With DD-RSH-CAM, we obtain for As on O's site in α-quartz GeO2 (P3121) (remark: this method missed its lab check on levels) a 300 K emission peak width (FWHM) for capture of a VBM hole by the -1 charge state of 0.64 eV. With DD-RSH-CAM, we obtain for a Ru substitutional on Zn in ZnTe (#216) an emission bandwidth at 300 K for electron capture by a center of charge 0 of 0.25 eV. With HSE06, we obtain for an Au substitutional on Ge in GeSi3 (#115) (an ordered alloy) (remark: this method missed its lab check on levels) a 300 K emission peak width (FWHM) for capture of a VBM hole by the -1 charge state of 0.20 eV. Calculations on a Ge substitutional on C in 4H-SiC (on the 2b site with 4 Si neighbours at a mean 1.88 Å) with DD-RSH-CAM yield an emission bandwidth at 300 K for electron capture by a center of charge +1 of 0.43 eV. With DD-RSH-CAM, we obtain for a Rh substitutional on Al in sapphire (Al2O3) a 300 K emission peak width (FWHM) for capture of a VBM hole by the -1 charge state of 0.89 eV. With HSE06, we obtain for an Er substitutional on Hf in HfZrO4 (#65) (remark: a lower state may be missing; a charge may not be stable; not checked against measurements) an emission bandwidth at 300 K for electron capture by a center of charge 0 of 0.73 eV. Calculations on B on Dy's site in Dy2O3 (Ia-3) (on the 8a site with 6 O neighbours at a mean 2.28 Å) with DD-RSH-CAM yield an emission bandwidth at 300 K for electron capture by a center of charge +1 of 0.69 eV. Calculations on B on O's site in HfSiO4 (I41/amd) with HSE06 (remark: a charge may not be stable) yield a 300 K emission peak width (FWHM) for capture of a VBM hole by the +2 charge state of 0.99 eV. Calculations on a Ta interstitial in YAG (Y3Al5O12) (#230) with DD-RSH-CAM (remark: a lower state may be missing; an unsure finite-size correction; this method missed its lab check on levels) yield a 300 K emission peak width (FWHM) for capture of a VBM hole by the +4 charge state of 0.82 eV. With HSE06, we obtain for interstitial Mo in zinc-blende GaSb (F-43m) (remark: an unsure finite-size correction; a lower state may be missing; this method missed its lab check on levels) an emission bandwidth at 300 K for electron capture by a center of charge +1 of 0.17 eV. With HSE06, we obtain for a P substitutional on Se in hexagonal CdSe (remark: a lower state may be missing; a charge may not be stable; not checked against measurements) an emission bandwidth at 300 K for electron capture by a center of charge 0 of 0.31 eV. Calculations on a W substitutional on Zn in ZnInGaO4 (#160) with HSE06 yield a 300 K emission peak width (FWHM) for capture of a VBM hole by the +3 charge state of 0.76 eV. Calculations on an Al interstitial in cubic Y2O3 (#206) with HSE06 (remark: a lower state may be missing; this method missed its lab check on levels) yield a 300 K emission peak width (FWHM) for capture of a VBM hole by the +2 charge state of 0.65 eV. Calculations on a Ru interstitial in 3R-MoS2 (#160) with HSE06 (remark: a lower state may be missing; a charge may not be stable; this method missed its lab check on levels) yield an emission bandwidth at 300 K for electron capture by a center of charge +1 of 0.17 eV. With DD-RSH-CAM, we obtain for Ni on In's site in InAl7N8 (Cm) (an ordered alloy) (remark: this method missed its lab check on levels) an emission bandwidth at 300 K for electron capture by a center of charge 0 of 0.65 eV. With DD-RSH-CAM, we obtain for W on Hf's site in HfO2 (Pca21) an emission bandwidth at 300 K for electron capture by a center of charge +2 of 0.70 eV.